DFT results

Pb<sub>3</sub>SnS<sub>4</sub> (R-3m), +2.4% biaxial (0001) strain at constant perpendicular cell length
functional: HSE06
calculated minimum direct band gap: 0.729 eV
total energy per atom referenced to zero strain: 11.52 meV/atom
average in-plane stress (tensile positive): 2.808 GPa

Ba2Zn2OSe2F2 (I4/mmm)
functional: PBEsol
calculated minimum direct band gap: 1.709 eV

Na<sub>4</sub>OCl<sub>2</sub> (I4/mmm)
functional: HSE06
calculated minimum direct band gap: 3.476 eV

SrTiV<sub>2</sub>O<sub>8</sub> (P-3m1)
functional: HSE06
calculated minimum direct band gap: 3.834 eV

PbSi<sub>3</sub>O<sub>8</sub> (P2/m)
functional: MGGAC
calculated minimum direct band gap: 2.218 eV

ordered In<sub>0.5</sub>Al<sub>0.5</sub>N (P3m1), (11-20) biaxial strain, ε = +1%
functional: TPSS
calculated minimum direct band gap: 0.769 eV
experiment: In0.5Al0.5N (alloy, wurtzite, P63mc): optical gap 2.56 eV (film, sputtered on sapphire, degenerate n-type 10^20-10^21 cm-3, Burstein-Moss shifted)

Li<sub>3</sub>Ti<sub>3</sub>Ir<sub>3</sub>SnSi<sub>2</sub> (Imm2), (100) biaxial strain, ε = +0.75%
functional: HSE06
calculated minimum direct band gap: 1.883 eV
total energy per atom referenced to zero strain: 1.766 meV/atom
average in-plane stress (tensile positive): 2.693 GPa

AgRhS<sub>2</sub> (R-3m)
functional: evGW@r2SCAN
calculated minimum direct band gap: 1.701 eV

GaZrCN (R3m)
functional: r2SCAN+rVV10
calculated minimum direct band gap: 2.083 eV

AsOF (R-3m)
functional: HSE06
calculated minimum direct band gap: 4.788 eV

Mg<sub>2</sub>SnGeO<sub>6</sub> (R3)
functional: HSE06
calculated minimum direct band gap: 5.258 eV

Cs<sub>3</sub>LaIn<sub>2</sub>S<sub>6</sub> (Cm)
functional: HSE06
calculated minimum direct band gap: 2.980 eV
directional harmonic mean hole mass ⟨1/m<sub>h</sub>*⟩⁻¹: 1.464 m_0

HgIn<sub>4</sub>P<sub>4</sub>S (R3m)
functional: HSE12s
calculated minimum direct band gap: 1.194 eV

ScGaCO (R-3m), with the lattice vectors of ScAlCO
functional: r2SCAN
calculated minimum direct band gap: 1.742 eV

Al<sub>3</sub>BN<sub>2</sub>P<sub>2</sub> (P-4m2)
functional: WC
calculated minimum direct band gap: 0.400 eV

InSbGeSe<sub>4</sub> (R3m)
functional: B3LYP
calculated minimum direct band gap: 1.399 eV

BaLa<sub>2</sub>TiO<sub>6</sub> (C2/m)
functional: B3PW91
calculated minimum direct band gap: 4.924 eV

Na<sub>2</sub>SiSeO<sub>6</sub> (R3), (11-20) biaxial strain, ε = +0.75%
functional: evGW0@r2SCAN
calculated minimum direct band gap: 6.507 eV

layered antiperovskite Li<sub>7</sub>O<sub>2</sub>Br<sub>3</sub> (I4/mmm)
functional: HSE06
calculated minimum direct band gap: 6.234 eV

Li3BrICl (Cc)
functional: r2SCANh
calculated minimum direct band gap: 5.652 eV

Cd4HgSTe4 (R3m)
functional: ωB97X
remark: doubtful: the k-mesh, or the interpolation on it, may be too coarse
calculated minimum direct band gap: 6.495 eV

NaYO<sub>2</sub> (P6<sub>3</sub>/mmc), uniaxially strained by +2% along [11-20]
functional: DSH
calculated minimum direct band gap: 7.182 eV

pyroxene-type BiGaO<sub>3</sub>, uniaxially strained by +2.4% along [001]
functional: PBEsol
calculated minimum direct band gap: 1.875 eV

MgTiSe3 (R-3)
functional: MS-PBEl
calculated minimum direct band gap: 0.956 eV

CaMgS<sub>2</sub> (P4/mmm)
functional: HSE06
calculated minimum direct band gap: 3.284 eV
directional harmonic mean hole mass ⟨1/m<sub>h</sub>*⟩⁻¹: 0.462 m_0

CdAl<sub>4</sub>P<sub>4</sub>Te (R3m), uniaxially strained by +2% along [11-20]
functional: HISS
calculated minimum direct band gap: 1.907 eV
total energy per atom referenced to zero strain: 3.223 meV/atom
σ (uniaxial, tension positive): 2.273 GPa

InTaO4 (I41md)
functional: PBEsol
calculated minimum direct band gap: 2.707 eV

Cd<sub>2</sub>HgS<sub>3</sub> (Imm2)
functional: HSE06@PBE
calculated minimum direct band gap: 1.445 eV

K<sub>2</sub>Na<sub>2</sub>MgZn<sub>3</sub>P<sub>4</sub> (Fmm2), uniaxially strained by +3% along [100]
functional: DD-RSH-CAM
calculated minimum direct band gap: 1.776 eV

ZnAl2SiN4 (I-42m), on the lattice of ZnAl2GeN4
functional: HSE06
calculated minimum direct band gap: 4.787 eV

RbTlPdF<sub>3</sub>Br (Pm), (001) biaxial strain, ε = -1%
functional: DD-r2SCANH
calculated minimum direct band gap: 4.409 eV

Bi<sub>2</sub>GeO<sub>5</sub> (Cmc2<sub>1</sub>)
functional: LDA
calculated minimum direct band gap: 2.527 eV
experiment: Bi2GeO5 (orthorhombic, Cmc21): optical gap 3.35 eV (powder, nanostructure, from absorption edge near 370 nm, nanosheet microflowers, UV-vis diffuse reflectance)